Simulation summary

[transition-state theory on r²SCAN+rVV10] a-Si₃N₄ surface bearing 4.3 NH₂ groups and 4.3 NH groups per nm², dimethylbis(methylcyclopentadienyl)hafnium adsorbed on a full inhibitor layer of acetylacetone (enol) (bound by Hacac + NH2* → C5H7O2* + NH3; 3.4 per nm²), simulation cell cross-section 1.16 nm² (remark: not checked against measurements; one patch of a glass that a learned potential made; the slab has a lower form; with estimated vibrations): Arrhenius parameter Ea of molecular desorption at 250 °C = 0.65 eV, log10 of the pre-exponential for desorption of the adsorbed molecule without reaction, in s⁻¹, at 250 °C = 18.4, log10 k_des (k_des in s⁻¹) for desorption of the intact molecule at 150 °C = 10.6, log10 k_des (k_des in s⁻¹) for desorption of the intact molecule at 250 °C = 12.1, log10 k_des (k_des in s⁻¹) for desorption of the intact molecule at 350 °C = 13.1
[transition-state theory on r²SCAN+rVV10] clean (0001) facet of Ru, MoO2Cl2 adsorbed on a full inhibitor layer of butylphosphonic acid (bound by BuPO3H2 → PC4H10O3* + ½ H2; 5.7 per nm²), simulation cell cross-section 1.57 nm² (remark: not checked against measurements; the adsorbed precursor is ionized, so this holds only at about one per cell; the reference layer relaxed to a lower form; with estimated vibrations): Arrhenius parameter Ea of molecular desorption at 400 °C = 0.79 eV, log10 of the pre-exponential for desorption of the adsorbed molecule without reaction, in s⁻¹, at 400 °C = 16.4, log10 k_des (k_des in s⁻¹) for desorption of the intact molecule at 250 °C = 8.8, log10 k_des (k_des in s⁻¹) for desorption of the intact molecule at 400 °C = 10.5, log10 k_des (k_des in s⁻¹) for desorption of the intact molecule at 550 °C = 11.6
[transition-state theory on r²SCAN+rVV10] amorphous SiO2 with 4.1 OH per nm², HfI4 adsorbed on a full inhibitor layer of (dimethylamino)trimethylsilane (bound by SiMe3(NMe2) + H* → SiC3H9* + C2H7N; 2.8 per nm²), less one molecule per cell,, 1.45 nm² cell (remark: not checked against measurements; one patch of a glass that a learned potential made; the slab has a lower form; with estimated vibrations): Arrhenius parameter Ea of molecular desorption at 250 °C = 0.74 eV, log10 of the pre-exponential for desorption of the adsorbed molecule without reaction, in s⁻¹, at 250 °C = 18.2, log10 k_des (k_des in s⁻¹) for desorption of the intact molecule at 150 °C = 9.3, log10 k_des (k_des in s⁻¹) for desorption of the intact molecule at 250 °C = 11.0, log10 k_des (k_des in s⁻¹) for desorption of the intact molecule at 350 °C = 12.1
[transition-state theory on ωB97M-V//r²SCAN+rVV10] a-Al₂O₃ with an OH site density of 7.2 sites/nm², bis(ethylcyclopentadienyl)ruthenium adsorbed on a full inhibitor layer of (dimethylamino)trimethylsilane (bound by SiMe3(NMe2) + H* → SiC3H9* + C2H7N; 2.7 per nm²), less one molecule per cell,, simulation cell cross-section 1.11 nm² (remark: not checked against measurements; one patch of a glass that a learned potential made; the slab has a lower form; with estimated vibrations): Arrhenius parameter Ea of molecular desorption at 250 °C = 0.96 eV, log10 k_des (k_des in s⁻¹) for desorption of the intact molecule at 150 °C = 6.8, log10 k_des (k_des in s⁻¹) for desorption of the intact molecule at 250 °C = 9.0, log10 k_des (k_des in s⁻¹) for desorption of the intact molecule at 350 °C = 10.5
[transition-state theory on r²SCAN+rVV10] clean (110) facet of Mo, octylphosphonic acid adsorbed, simulation cell cross-section 1.54 nm² (remark: crowded by its periodic images): Arrhenius parameter Ea of molecular desorption at 250 °C = 2.54 eV, log10 of the pre-exponential for desorption of the adsorbed molecule without reaction, in s⁻¹, at 250 °C = 20.6, log10 k_des (k_des in s⁻¹) for desorption of the intact molecule at 150 °C = -9.6, log10 k_des (k_des in s⁻¹) for desorption of the intact molecule at 250 °C = -3.8, log10 k_des (k_des in s⁻¹) for desorption of the intact molecule at 350 °C = 0.1, log10 k_des (k_des in s⁻¹) for desorption of the intact molecule at 450 °C = 2.9
[transition-state theory on optB88-vdW//r²SCAN+rVV10] a-HfO₂ with an OH site density of 6.7 sites/nm², tetrakis(dimethylamido)hafnium adsorbed on a full inhibitor layer of hexanethiol (bound by HexSH + OH* → C6H13S* + H2O; 4.2 per nm²), simulation cell cross-section 1.19 nm² (remark: not checked against measurements; one patch of a glass that a learned potential made; with estimated vibrations): Arrhenius parameter Ea of molecular desorption at 250 °C = 0.91 eV, log10 k_des (k_des in s⁻¹) for desorption of the intact molecule at 150 °C = 8.3, log10 k_des (k_des in s⁻¹) for desorption of the intact molecule at 250 °C = 10.4, log10 k_des (k_des in s⁻¹) for desorption of the intact molecule at 350 °C = 11.8
[transition-state theory on rev-vdW-DF2//r²SCAN+rVV10] bare Co(0001), MoCl5 adsorbed on a full inhibitor layer of acetic acid (bound by AcOH → C2H3O2* + ½ H2; 6.8 per nm²), less one molecule per cell,, 1.47 nm² cell (remark: not checked against measurements; it binds more strongly between the inhibitors; the adsorbed precursor is ionized, so this holds only at about one per cell; with estimated vibrations): Arrhenius parameter Ea of molecular desorption at 400 °C = 1.33 eV, log10 k_des (k_des in s⁻¹) for desorption of the intact molecule at 250 °C = 4.0, log10 k_des (k_des in s⁻¹) for desorption of the intact molecule at 400 °C = 6.9, log10 k_des (k_des in s⁻¹) for desorption of the intact molecule at 550 °C = 8.7
[transition-state theory on r²SCAN+rVV10] clean (111) facet of Cu, tricarbonyl(2,3-dimethylbutadiene)ruthenium adsorbed on a full inhibitor layer of 3-hexyne (bound by hexyne → C6H9* + ½ H2; 2.7 per nm²), less one molecule per cell,, simulation cell cross-section 1.48 nm² (remark: not checked against measurements; with estimated vibrations): Arrhenius parameter Ea of molecular desorption at 250 °C = 0.77 eV, log10 of the pre-exponential for desorption of the adsorbed molecule without reaction, in s⁻¹, at 250 °C = 18.4, log10 k_des (k_des in s⁻¹) for desorption of the intact molecule at 150 °C = 9.3, log10 k_des (k_des in s⁻¹) for desorption of the intact molecule at 250 °C = 11.0, log10 k_des (k_des in s⁻¹) for desorption of the intact molecule at 350 °C = 12.2